crystal, symmetry, case, theory, remark, result
aqueous cleavage of the Si-O bond of Si(OSiH3)2(SiH3)-OSiH3 (a cluster model of silicon's native oxide) by HF, -, "associative attack at 1 molar etchant, with 3 more water molecules included explicitly", r2SCAN-D4/SMD//B3LYP-D4, this method missed its lab check; the change with temperature is unreliable, decadic logarithm of the Eyring–Polanyi rate per bond in s⁻¹ at 80 °C with etchant at 1 mol dm⁻³ 3.7
aqueous-phase reaction between H2O and Si(OH)3(OGe(OH)3) producing Si(OH)4 and Ge(OH)4, -, "1 mol dm⁻³ in pure water, undissociated forms, no explicit solvent", PBE0-D3(BJ)/SMD//B3LYP-D4, checked against only a few measurements, ΔrG(25 °C) -4.3 kJ/mol
AlCl3F adsorbed on Al-terminated RuAl(100), -, -, rev-vdW-DF2, -, shortest adsorbate-to-substrate Al–Ru bond distance 2.58 Å; shortest aluminum-aluminum bond from adsorbate to surface 2.73 Å; shortest adsorbate-to-substrate Cl–Al bond distance 2.34 Å; shortest adsorbate-to-substrate F–Al bond distance 1.85 Å; length of the longest Al-Cl bond within the adsorbed species 2.43 Å; Al–F bond length in the adsorbate 1.88 Å
cubic Mo, Im-3m, Te substituting for Mo at the unstable stacking fault for 1/2[1-11] slip on (110), r2SCAN, -, "Bader charge on Te at the site closest to the fault plane -0.66 e; distance between tellurium and its closest atom, for Te on the site nearest the fault plane 2.773 Å; net atomic charge of Te from Bader analysis, far from the fault -0.69 e; nearest-neighbor distance of Te far from the fault 2.785 Å; defect relaxation volume away from the fault, in the bulk-like region 3.9 Å³"
antipolar Pbca HfO2 (001) slab in vacuum (6 cation layers), -, "H2O adsorbed on both surfaces at 2 per 52 Å² each, indexed to lattice parameters 10.0, 5.2 and 5.0 Å", r2SCAN+rVV10, not checked against measurements; sensitive to the arrangement of H, mean Bader charge of the cations in cation layer 1 from the higher-vacuum-level face 2.63 e; mean Bader charge of the cations in cation layer 2 from the higher-vacuum-level face 2.65 e; mean Bader charge of the cations in cation layer 3 from the higher-vacuum-level face 2.66 e; mean Bader charge of the cations in cation layer 4 from the higher-vacuum-level face 2.66 e; mean Bader charge of the cations in cation layer 5 from the higher-vacuum-level face 2.66 e; mean Bader charge of the cations in cation layer 6 from the higher-vacuum-level face 2.63 e
Ti guest atoms at the symmetric (11-24)[1-100] tilt boundary of hcp Ru, -, "substitutional at Ru site, 3.1 solute atoms/nm²", LAK + Landauer transport, the same calculation in r2SCAN missed its lab check on pure metals' clean boundaries; may not be converged, added area-specific resistance vs. the undoped boundary -0.039 fΩ m²; area-specific resistance 0.710 fΩ m²; mean probability of electron backscattering at the interface 55.6 %; Landauer–Büttiker conductance per unit area 0.7840 ×10¹⁵ S/m²
gas-phase reaction cyclo[CH2CH2CH2CH2CH2CH2] → cyclo[CH2CH2CH2CH2CHCH] + H2, -, -, transition-state theory on ωB97M(2)//ωB97M-V with Lindemann falloff, the same calculation in ωB97M-V missed its lab check on main-group rates, log10 of the rate coefficient in s⁻¹ at 300 °C with N2 as bath gas at 100 Pa -31.9
gaseous SiEt2Cl2, -, name: dichlorodiethylsilane, binary-encounter-Bethe (BEB) theory on Hartree-Fock orbitals with an ωB97M-V threshold, not checked against measurements, total electron impact ionisation cross-section at 12 eV 0.219 Å²; total electron impact ionisation cross-section at 15 eV 1.82 Å²; total electron impact ionisation cross-section at 20 eV 6.38 Å²; total electron impact ionisation cross-section at 30 eV 13.0 Å²; total electron impact ionisation cross-section at 50 eV 18.5 Å²; total electron impact ionisation cross-section at 70 eV 19.6 Å²
breakup of the free negative ion MoOClI⁻ into MoOCl and I⁻ fragments, -, -, ωB97M-V//ωB97X-D3(BJ), not checked against measurements, energy of dissociation at 0 K 2.41 eV
low-density a-InGaZnO4 (ρ = 5.24 g/cm³), -, "Zn atom (neighbours O at 1.95, 1.96 and 1.97 Å; nearest metal Zn at 2.79 Å; 2.14 Å from the defect) at an O vacancy holding one H (charge 0; as H on metal; the missing O was bonded to 1 In and 2 Zn; nearest metals Zn at 1.8 Å, In at 1.9 Å, Zn at 2.1 Å, Zn at 2.5 Å and Zn at 3.2 Å)", r2SCAN, a learned potential made the glass; this form is never the stable one in HSE06, s-channel spin population in the atom's projector augmented-wave sphere 0.008 electrons; α minus β p-electron population in the atom's PAW sphere 0.016 electrons; local d spin magnetization in the PAW sphere 0.012 electrons
HF(ads) → F(ads) + H(ads) on Rh(111) at 11.9 nm⁻² O precoverage, -, supercell area of 1.01 nm², rev-vdW-DF2, -, "d(F–H) at the transition state for the bond being cleaved 1.50 Å; abs(ν_imag) at the TS, rigid slab 607 1/cm; net charge on the adsorbate at the saddle point (Bader partitioning) -0.37 e; ZPE correction to Ea,fwd -0.15 eV"
a Si vacancy near the interface of SiO2 on the polar faces of 4H-SiC, -, "3.8 Å into the 4H-SiC from interface 2, the C face, (000-1), of 4H-SiC against SiO2, at a site bonded to 4 C", HSE06, one site in one model; the defect moves or rebonds away from this site; this method missed its lab check, effective correlation energy U_eff at charge state +1 0.75 eV; effective correlation energy U_eff at charge state 0 0.16 eV; effective correlation energy U_eff at charge state -1 0.30 eV